β-Ga2O3 (space group C2/m), Be on Ga's site next to S on O's site, charge 0, spin 1/2, on the Ga site with 4 O at a mean 1.84 Å and the O site with 3 Ga at a mean 1.91 Å, about Cs symmetry, nucleus: Ga with 5 O at 1.93 to 2.11 Å and 1 S at 2.32 Å, 2.32 Å from the atom with the most spin, mean of 2 alike | DD-PBE0 on HSE06 geometries (remark: this charge is never the stable one) | ⁶⁹Ga quadrupole coupling constant -7.87 MHz | spin density integrated over the atom's Voronoi cell -0.002 electrons